formula; space group; theory; result
RuCu; I41/amd; PET-OMat-S (machine-learned potential); "single-crystal elastic constant C44 54.82 GPa; Poisson's ratio (Hill) 0.367; aggregate compressional wave velocity V_P 5.171 km/s; polycrystalline transverse sound velocity 2.373 km/s; Debye temperature (elastic) 339.3 K"
rhombohedral Mg2Zn2Se3Te; R3m; PET-OMAD-S (machine-learned potential); "single-crystal elastic constant C44 12.21 GPa; Poisson's ratio (Hill) 0.356; aggregate compressional wave velocity V_P 4.001 km/s; polycrystalline transverse sound velocity 1.889 km/s; Debye temperature (elastic) 214.6 K"
cubic MgTiIrZn; F-43m; GGA-PBEsol; "single-crystal elastic constant C44 82.01 GPa; direction-averaged ω_p 3.921 eV; direction-averaged ρλ 10.98 10⁻¹⁶ Ω m²; Poisson's ratio (Hill) 0.346; aggregate compressional wave velocity V_P 4.833 km/s; polycrystalline transverse sound velocity 2.348 km/s"
rhombohedral NbW2C2; R-3m; PET-OMAD-S (machine-learned potential); "single-crystal elastic constant C44 46.47 GPa; Poisson's ratio (Hill) 0.378; aggregate compressional wave velocity V_P 5.401 km/s; polycrystalline transverse sound velocity 2.390 km/s; Debye temperature (elastic) 352.7 K"